We ran optB86b-vdW on r2SCAN geometries on vacancy-mediated titanium diffusion in orthorhombic rhodium silicide [Pnma] (at a Rh lattice site with a paired Rh vacancy, cell axes ordered b < a < c) (remark: not checked against measurements; an upper bound; activation energies built on it missed their lab check) and found that its E_m along [010] is 2.95 eV, its upper bound on E_m for in-plane migration in (001) is 2.95 eV, its upper bound on the 3D migration barrier is 3.08 eV and its energy of the highest solute–vacancy exchange transition state above the lowest-energy solute–vacancy pair is 3.07 eV. When an ordered monolayer of the phosphonic acid C6H7O3P (R-PO(OH)2 → RPO3* + H2, R = phenyl) on bare Ta(110) substrate (coverage 3.72 molecules nm⁻², 2 per surface cell) is calculated with rev-vdW-DF2 (remark: this kind of calculation missed its lab check; such tilts were far too large), the mean tilt angle θ of the tails relative to the surface normal is 17 °. We ran DFT (LDA) on antipolar orthorhombic (Pbca) HfO2 with Mg on 3.12% of the cation sites, compensating vacancies on 1.56% of the O sites and uncompensated vacancies on 1.56% of the O sites (stress-free, one quasi-random Hf31MgO62 cell) (remark: not checked against measurements) and found that its ΔE relative to the polar Pca2_1 phase is -13.9 meV per formula unit. When WOF4 + SiH3 → WOF3 + SiH3F (abstraction, gas phase) is calculated with transition-state theory with Eckart tunneling on ωB97M-V//ωB97X-D3(BJ) (remark: not checked against measurements; a lower saddle may exist; strong spin-orbit coupling is left out), the log10 P_rxn (per collision, T = 100 °C, high-pressure limit) is -7.4, the log10 P_rxn (per collision, T = 200 °C, high-pressure limit) is -6.7, the log10 P_rxn (per collision, T = 300 °C, high-pressure limit) is -6.2 and the log10 P_rxn (per collision, T = 400 °C, high-pressure limit) is -5.9. We ran rev-vdW-DF2 on the band of the bend of CH bonded to two C and Co (mixed with the C-C stretch of CH bonded to two C and Co; the highest in wavenumber of 6 such; 2 modes per cell) at the reacting site after the step CoCp(CO)2 → Co(C5H5)(CO)* + CO* on adsorbate-free Ru(0001) (slab model with a cell area of 1.0 nm²) (remark: not checked against measurements; the product may have lower forms) and found that its IR intensity per cell with the field normal to the surface is 0.2 km/mol. We ran HSE06 + transition-state theory with a kT/h prefactor on a near-interface As dangling bond with two As-Ga back bonds in Al2O3/As-terminated GaAs(001) (0.7 Å into the GaAs from interface 1, the upper As-terminated (001) face of GaAs against Al2O3, total charge 0, reaction: As-H + H′2 → As-H′ + HH′) (remark: one path at one site in one model; an end point may not be fully relaxed; more than one step, with one saddle converged; not checked against measurements) and found that its log10(k_reverse [s⁻¹]) at 125 °C, incl. ZPE is 0.2 and its log10(k_reverse [s⁻¹]) at 400 °C, incl. ZPE is 5.7. We ran harmonic transition-state theory on RPBE//rev-vdW-DF2 on SiH3SiH2SiH2* dissociation to SiH3SiH2* + SiH2* on Mo5Si3(110)-Si and found that its log10 of the reverse rate constant in s⁻¹ at 300 °C, per site at unit coverages is 3.4. We ran PBEsol on r2SCAN geometries on Si on Hf's site (2.0 Å into the monoclinic HfO2(010) from the electrode's outer plane; nearest its centre are Si at 0.0 Å, O at 1.6 Å and O at 1.7 Å) in a stack of m-HfO2(010) between two W(110) contacts (5.6 extra O/nm²) (remark: atoms' shifts narrowly missed their lab check; one small model of the interface; includes a wider rearrangement of the stack) and found that its initial-state contribution to the defect-induced O 1s binding-energy shift of an atom 1.6 Å from the defect's center is 0.16 eV, its initial-state contribution to the defect-induced O 1s binding-energy shift ΔE_B of an individual atom 1.7 Å from the defect center (algebraically lower of 2 distinct shifts at that distance) is 0.11 eV, its defect-induced ΔE_B(O 1s) (initial state, one atom 1.7 Å from the defect center, higher of 2 distinct values there) is 0.20 eV, its initial-state contribution to the defect-induced W 4f binding-energy shift of an atom 2.6 Å from the defect's center is 0.02 eV, its initial-state contribution to the defect-induced W 4f binding-energy shift ΔE_B of an individual atom 2.7 Å from the defect center (algebraically lower of 2 distinct shifts at that distance) is -0.55 eV and its defect-induced ΔE_B(W 4f) (initial state, one atom 2.7 Å from the defect center, higher of 2 distinct values there) is -0.09 eV.